Au4FeV (Cmmm, no. 65)
functional: r²SCAN
remark: doubtful
modulus of rigidity (Hill average): 23.77 GPa
Young's modulus (Voigt–Reuss–Hill average): 67.38 GPa
highest zone-center phonon frequency of the computed cell: 234.1 cm-1
Poisson's ratio (Voigt–Reuss–Hill average): 0.417
vL (polycrystal): 3.337 km/s
shear sound speed (polycrystalline): 1.256 km/s

NaGaTe2 (I4/mcm)
functional: GGA-PBEsol
volume: 27.7 Å^3/atom

BiTi2 (I4/mmm, no. 139), at 2 GPa
functional: r²SCAN
volume: 20.0 Å^3/atom

Al2Ga2Y3N7 (R3m, no. 160)
functional: GGA-PBEsol
mh* (harmonic average over directions): 0.451 m_e

Pd6AuCu (P4/mmm), +2.4% uniaxial strain along [001]
functional: r²SCAN
strain averaged over the two transverse directions: -0.940 %

Pt2Ni2GeSi (P4mm)
functional: MACE-MPA-0 (machine-learned potential)
compression modulus: 184 GPa

C2N2Te2 (P2_12_12_1, no. 19)
functional: r2SCAN+D3(BJ)
calculated bandgap energy: 2.27 eV

MgTiO3 (magnesium metatitanate) (P4mm, no. 99)
functional: r²SCAN
formation energy: -3.03 eV per atom
expt.: MgTiO3 (geikielite, rhombohedral, R-3): formation enthalpy -1573 kJ/mol (298 K)

GeSiC (P-3m1, no. 164), -1.2% biaxial strain in the (0001) plane
functional: r2SCAN+rVV10
DOS within ~0.2 eV of EF: 0.161 states/eV per atom
energy difference ΔE with respect to the unstrained lattice: 4.973 meV/atom
average in-plane normal stress (+ tensile, − compressive): -4.442 GPa

Al3Ga3P4As2 (P3m1, no. 156)
functional: Hartree-Fock
calculated bandgap energy: 7.57 eV

Ba3Sr2CaO6 (C2)
functional: r²SCAN
formation energy: -2.90 eV per atom

Pd3MoTe2Se6 (P1, no. 1)
functional: GGA-PBEsol
DOS within ~0.4 eV of EF: 0.529 states/eV per atom

La2Pd2O7 (Fd-3m)
functional: r²SCAN
calculated bandgap energy: 0.80 eV

chalcopyrite ZnGeAs2 (I-42d)
functional: HSE
calculated minimum direct energy gap: 1.026 eV
expt.: band gap 1.15 eV (chalcopyrite, 300 K)

Cd3Pt (I4/mmm, no. 139)
functional: r2SCAN+SOC
formation energy: -0.23 eV per atom

Zr5S4 (I4/m, no. 87)
functional: r²SCAN
lattice parameter along the a axis: 10.20 Å
c-axis lattice parameter: 3.557 Å
volumetric mass density: 5.243 g/cm³
mean distance to the closest neighbouring atom: 2.652 Å
d_min(Zr–first shell): 2.644 Å
maximum first-shell Zr–neighbour separation r_max: 3.019 Å

Al3Cu2Co (P-3m1, no. 164)
functional: MACE-MPA-0 (machine-learned potential)
formation energy: -0.33 eV per atom

CsKNa2Te2 (Pmma)
functional: HSE
calculated bandgap energy: 2.63 eV

Pt3Ti2 (Cmcm, no. 63)
functional: SOGGA
formation energy: -0.92 eV per atom

Ti2Ru7 (Fmmm), +0.5% uniaxial strain along [001]
functional: r²SCAN
maximum first-shell Ti–neighbour separation r_max: 3.227 Å
strain averaged over the two transverse directions: -0.167 %

Al5In2P6As (R3m, no. 160)
functional: PET-OMAD-S (machine-learned potential)
elastic tensor component C44: 31.65 GPa
Poisson's ratio (Voigt–Reuss–Hill average): 0.291
empirical-model Hv: 5.491 GPa
vL (polycrystal): 6.071 km/s
shear sound speed (polycrystalline): 3.295 km/s
elastic Debye temperature θD: 389.8 K

ZnCo4Sc3 (R-3m, no. 166)
functional: GGA-PBEsol
volumetric mass density: 6.656 g/cm³
mean distance to the closest neighbouring atom: 2.528 Å
lattice parameter along the a axis: 4.257 Å
c-axis lattice parameter: 20.80 Å
average distance from the Co site to its first coordination shell: 2.717 Å

NiPt2RhMo4 (Amm2, no. 38)
functional: TM
DOS within ~0.2 eV of EF: 1.010 states/eV per atom

Zn2SeTe (Cm), on the lattice of Mn2SeTe
functional: r²SCAN
me*: 0.11 m_e